DFT results

monoclinic TbBiNb2O8 [P2] was studied in r2SCAN (remark: without LO-TO splitting), where its highest optical phonon frequency at Γ equals 773 cm⁻¹.
monoclinic CuAuSe4 [P21/m] was studied in r2SCAN (remark: without LO-TO splitting), where its highest optical phonon frequency at Γ equals 244 cm⁻¹.
tetragonal LuPaO4 [P4/mmm] was studied in r2SCAN (remark: without LO-TO splitting), where its highest optical phonon frequency at Γ equals 638 cm⁻¹.
Within r2SCAN+rVV10, monoclinic InZrCl4F [C2/m] (remark: without LO-TO splitting) is found to have a highest optical phonon frequency at Γ of 433 cm⁻¹.
Within r2SCAN+rVV10, triclinic Tl3SbTe3 [P1] (remark: without LO-TO splitting) is found to have a highest optical phonon frequency at Γ of 169 cm⁻¹.
Na2CaB2O5 [C2] was studied in r2SCAN (remark: without LO-TO splitting), where its highest optical phonon frequency at Γ equals 1373 cm⁻¹.
Within r2SCAN, CaPbHgO4 [P2/m] (remark: without LO-TO splitting) is found to have a highest optical phonon frequency at Γ of 532 cm⁻¹.
tetragonal K2TeI2Cl4 [I4/m] was studied in r2SCAN+rVV10 (remark: without LO-TO splitting), where its highest optical phonon frequency at Γ equals 266 cm⁻¹.
orthorhombic Rb2SiP2 [Ibam] was studied in r2SCAN+rVV10 (remark: without LO-TO splitting), where its highest optical phonon frequency at Γ equals 483 cm⁻¹.
cubic NiSi3P4 [P-43m] was studied in r2SCAN+rVV10 (remark: without LO-TO splitting), where its highest optical phonon frequency at Γ equals 509 cm⁻¹.
Within r2SCAN+rVV10, rhombohedral BaHgO2 [R-3m] (remark: without LO-TO splitting) is found to have a highest optical phonon frequency at Γ of 650 cm⁻¹.
Within r2SCAN, Ba2SrSc2O6 [I4/mmm] (remark: without LO-TO splitting) is found to have a highest optical phonon frequency at Γ of 619 cm⁻¹.
Within r2SCAN, rhombohedral Cs4Ta3SbF24 [R-3] (remark: without LO-TO splitting) is found to have a highest optical phonon frequency at Γ of 686 cm⁻¹.
Within r2SCAN+rVV10, orthorhombic TlMgCl3 [Pnma] (remark: without LO-TO splitting) is found to have a highest optical phonon frequency at Γ of 299 cm⁻¹.
orthorhombic NaLi3I4 [Pca21] was studied in r2SCAN+rVV10 (remark: without LO-TO splitting), where its highest optical phonon frequency at Γ equals 326 cm⁻¹.
Within r2SCAN, trigonal La2UO6 [P-3m1] (remark: without LO-TO splitting) is found to have a highest optical phonon frequency at Γ of 691 cm⁻¹.
Within r2SCAN, monoclinic Na3MoN3 [Cc] (remark: without LO-TO splitting) is found to have a highest optical phonon frequency at Γ of 954 cm⁻¹.
Within r2SCAN, Li2TiWO6 [Pnn2] (remark: without LO-TO splitting) is found to have a highest optical phonon frequency at Γ of 863 cm⁻¹.
Within r2SCAN+rVV10, monoclinic UB2O6 [C2/c] (remark: without LO-TO splitting) is found to have a highest optical phonon frequency at Γ of 1480 cm⁻¹.
rhombohedral Cs2Pb2Si3O9 [R3] was studied in r2SCAN (remark: without LO-TO splitting), where its highest optical phonon frequency at Γ equals 995 cm⁻¹.
Within r2SCAN, α-WO3 [P4/ncc] (remark: without LO-TO splitting) is found to have a highest optical phonon frequency at Γ of 1077 cm⁻¹.
Within r2SCAN+rVV10, YScCl3 [C2/m] (remark: without LO-TO splitting) is found to have a highest optical phonon frequency at Γ of 297 cm⁻¹.
monoclinic KNO2 [Cm] was studied in r2SCAN+rVV10 (remark: without LO-TO splitting), where its highest optical phonon frequency at Γ equals 1355 cm⁻¹.
Within r2SCAN+rVV10, Lu2SnTe4 [Fd-3m] (remark: without LO-TO splitting) is found to have a highest optical phonon frequency at Γ of 156 cm⁻¹.